DFT results

PBEsol0 predicts that Ge4SSe3 (Pm) (+2% uniaxial strain along [100]) has a calculated smallest valence-to-conduction band gap at the same k-point of 2.244 eV.
GW (G0W0 from PBE) gives cubic perovskite BTO (-0.8% biaxial strain in the (001) plane) a calculated smallest valence-to-conduction band gap at the same k-point of 3.173 eV. Measurements on unstrained BaTiO3 (Pm-3m) find a band gap of 3.41 eV (thermal gap from high-temperature equilibrium conductivity (above 600 C), conductivity minimum vs PO2).
HSE06 hybrid DFT gives ScInN2 (P4/mmm) (+3.6% uniaxial strain along [110], other dimensions held) a calculated smallest valence-to-conduction band gap at the same k-point of 1.479 eV.
optB88-vdW predicts that low kalsilite (KAlSiO4) (-3% biaxial strain in the (11-20) plane, other dimensions held) has a calculated smallest valence-to-conduction band gap at the same k-point of 4.707 eV.
DFT-LDA gives SnPbBr4 (P2/m) (+1.8% shear strain between [010] and [001]) a calculated smallest valence-to-conduction band gap at the same k-point of 1.950 eV.
HSE06 hybrid DFT gives YAl3O6 (R3) a calculated smallest valence-to-conduction band gap at the same k-point of 6.838 eV.
WC gives BaMg2PAs (P4mm) a calculated smallest valence-to-conduction band gap at the same k-point of 1.231 eV.
DFT-LDA gives ZnCdTe2 (P-4m2) (at 4.5 GPa) a calculated smallest valence-to-conduction band gap at the same k-point of 1.148 eV.
r2SCAN+D3(BJ) predicts that cubic perovskite BiAlO3 (Pm-3m) (at 2 GPa) has a calculated smallest valence-to-conduction band gap at the same k-point of 2.400 eV.
HSE03 gives InAlN2 (Pmn2_1) (at 3 GPa) a calculated smallest valence-to-conduction band gap at the same k-point of 1.925 eV. Experiment gives Al0.5In0.5N (alloy, wurtzite, P63mc) an optical gap of 2.56 eV (film, sputtered on sapphire, degenerate n-type 10^20-10^21 cm-3, Burstein-Moss shifted).
DFT (PBE) predicts that TaNbO5 (Pmc2_1) (-1.5% uniaxial strain along [010]) has a calculated smallest valence-to-conduction band gap at the same k-point of 2.712 eV.
HSE06 hybrid DFT predicts that La2ScAlO6 (P4/mmm) has a calculated smallest valence-to-conduction band gap at the same k-point of 4.370 eV.
HSE06@PBE predicts that GaAlAs2 (P3m1) (+2.4% biaxial strain in the (0001) plane) has a calculated smallest valence-to-conduction band gap at the same k-point of 1.329 eV.
PBE0@PBE gives SnSi2O6 (C222) (on the lattice of GeSi2O6) a calculated smallest valence-to-conduction band gap at the same k-point of 5.981 eV.
HSEsol predicts that a 2D sheet of SnBrI has a calculated smallest valence-to-conduction band gap at the same k-point of 3.290 eV.
r2SCAN+D3(BJ) predicts that KNaGeAs2 (Ima2) has a calculated smallest valence-to-conduction band gap at the same k-point of 0.963 eV.